Simulation summary

Within r2SCAN (VASP), interstitial lithium atom at an I₂-type stacking fault on (0001) in CdSe (space group P6₃mc) (+1 charge state, referenced to its preferred bulk site on the energetically favored side of the polar fault) (remark: not checked against measurements; uncertain by about 0.01 eV from the potential step across the fault) is found to have a site energy (12.3 Å from the fault's middle towards the anion face, beside 4 Se and 1 Cd) of 0.198 eV and a site energy (12.8 Å from the fault's middle towards the cation face, beside 3 Se) of 0.052 eV.
Within r2SCAN (VASP), Nb on Sc's site at the antiphase boundary on (111) in Al3Sc (space group Pm-3m) (with a shift of 1/2[1-10], relative to its site in the bulk) (remark: not checked against measurements; the reference site may not be converged) is found to have a site energy (1.2 Å from the fault's middle, beside 11 Al and 1 Sc) of -0.419 eV, a site energy (3.5 Å from the fault's middle, beside 12 Al) of -0.080 eV, a site energy (5.9 Å from the fault's middle, beside 12 Al) of 0.038 eV and a site energy (8.3 Å from the fault's middle, beside 12 Al) of -0.038 eV.
Within HSE06 on r2SCAN geometries (VASP), Ga on Al's site at the intrinsic stacking fault on (111) in AlN (space group F-43m) (charge 0, relative to its site in the bulk) (remark: not checked against measurements) is found to have a site energy (0.3 Å from the fault's middle towards the cation face, in hexagonal stacking) of 0.063 eV, a site energy (2.2 Å from the fault's middle towards the anion face, in hexagonal stacking) of 0.020 eV and a site energy (4.7 Å from the fault's middle towards the anion face, in cubic stacking) of 0.002 eV.
Interstitial He at the coherent twin boundary on (111) in GaP (space group F-43m) (a rotation twin, charge 0, relative to its lowest site in the bulk) was studied in PBEsol on rescaled r2SCAN geometries (VASP) (remark: not checked against measurements), where its site energy (0.1 Å from the fault's middle towards the anion face, beside 3 Ga and 3 P) equals -0.208 eV.
O solute atom at an As lattice site, coherent TB on (111), in BAs (space group F4̄3m) (rotation twin, q = +1, ΔE = E(defect at twin) − E(defect in bulk on the polar fault's lower-energy side)) was studied in HSE06 on r2SCAN geometries (VASP) (remark: not checked against measurements; uncertain by about 0.005 eV from the potential step across the fault), where its site energy (1.1 Å from the fault's middle towards the cation face, in hexagonal stacking) equals 0.012 eV and its site energy (1.7 Å from the fault's middle towards the anion face, in cubic stacking) equals 0.082 eV.
Within RPBE on rescaled PBEsol geometries, the Zn impurity on the (100) surface of Cu (space group Fm3̄m) (referenced to substitutional Zn on a mid-terrace Cu site in the topmost layer, unreconstructed stepped (9 1̄ 1) with 11.4 Å terraces and step edges parallel to [011], one Zn every 7.6 Å along the step direction) (remark: not checked against measurements) is found to have a site energy (in place of a step-edge Cu atom) of -0.01 eV, a site energy (in place of a top-layer Cu atom at the step's foot) of 0.09 eV, a site energy (attached to the step as an adatom, with the extra Cu atom at the bulk's energy) of 0.11 eV and a site energy (as an adatom on the terrace, with the extra Cu atom at the bulk's energy) of 0.43 eV.
Within PBEsol on rescaled r2SCAN geometries (VASP), O on Si's site at the triple Shockley stacking fault (5,3) on (0001) in SiC (space group P63mc) (4H polytype, Zhdanov numbers counted towards the Si face, charge 0, relative to its hexagonal site in the bulk) (remark: not checked against measurements) is found to have a site energy (0.9 Å from the fault's middle towards the anion face, in cubic stacking) of -0.001 eV and a site energy (1.6 Å from the fault's middle towards the cation face, in hexagonal stacking) of -0.010 eV.